PBEsol on r2SCAN geometries gives the model's 49 Hf atoms bonded to seven O in the monoclinic HfO2(001) in a stack of monoclinic HfO2(001) between TiN(111) electrodes (remark: atoms' shifts narrowly missed their lab check; one small model of the interface; the shift's zero is unsure by a few tenths of an eV; the frozen core made Hf's shifts 21% too large in test molecules) a site-averaged Hf 4f core-level binding-energy shift (initial-state approximation, referenced to the mean for monoclinic HfO$_{2}$(001) sites 3 to 5.5 Å from the metal) of 0.00 eV, a min ΔE$_{init}$(Hf 4f) relative to the mean binding energy 3–5.5 Å from the metal in monoclinic HfO$_{2}$(001) of -0.27 eV and a maximum initial-state Hf 4f core-level shift relative to the mean line in monoclinic HfO$_{2}$(001) at 3 to 5.5 Å from the metal of 0.28 eV.

PBEsol on HSE06 geometries predicts that the model's 10 Hf atoms bonded to six O in the amorphous HfO2 in a stack of HfO2 on GaN(0001) (remark: atoms' shifts narrowly missed their lab check; one small model of the interface; the frozen core made Hf's shifts 21% too large in test molecules) has a mean initial-state Hf 4f BE shift vs. the mean line inside the a-HfO$_{2}$ of -0.12 eV, a minimum initial-state Hf 4f core-level shift relative to the mean line inside the amorphous HfO$_{2}$ of -0.43 eV and a maximum initial-state Hf 4f binding energy minus the corresponding average inside the amorphous HfO$_{2}$ of 0.16 eV.

PBEsol on r2SCAN geometries predicts that the model's 34 Hf atoms bonded to seven O in the monoclinic HfO2(001) in a stack of monoclinic HfO2(001) between TaN(001) electrodes (remark: atoms' shifts narrowly missed their lab check; one small model of the interface; the stack has a lower, rebuilt form; the shift's zero is unsure by a few tenths of an eV; the frozen core made Hf's shifts 21% too large in test molecules) has a site-averaged Hf 4f core-level binding-energy shift (initial-state approximation, referenced to the mean for monoclinic HfO$_{2}$(001) sites 3 to 5.5 Å from the metal) of 0.20 eV, a min ΔE$_{init}$(Hf 4f) relative to the mean binding energy 3–5.5 Å from the metal in monoclinic HfO$_{2}$(001) of 0.03 eV and a maximum initial-state Hf 4f core-level shift relative to the mean line in monoclinic HfO$_{2}$(001) at 3 to 5.5 Å from the metal of 0.47 eV.

PBEsol on r2SCAN geometries gives the model's 20 Hf atoms bonded to six O in the amorphous HfO2 in a stack of amorphous HfO$_{2}$ film with W(110) top and bottom electrodes and 6.2 × 10¹⁴ cm⁻² of extra oxygen (remark: atoms' shifts narrowly missed their lab check; one small model of the interface; the stack has a lower, rebuilt form; the shift's zero is unsure by a few tenths of an eV; the frozen core made Hf's shifts 21% too large in test molecules) an average initial-state Hf 4f chemical shift referenced to the mean peak position in amorphous HfO$_{2}$ between 3 and 5.5 Å from the metal of 0.08 eV, a lowest Hf 4f binding energy shift without final-state screening, with zero at the mean line in amorphous HfO$_{2}$ at a distance of 3 to 5.5 Å from the metal of -0.46 eV and a maximum initial-state ΔE$_{B}$(Hf 4f) relative to the mean E$_{B}$ at 3–5.5 Å from the metal in amorphous HfO$_{2}$ of 0.79 eV.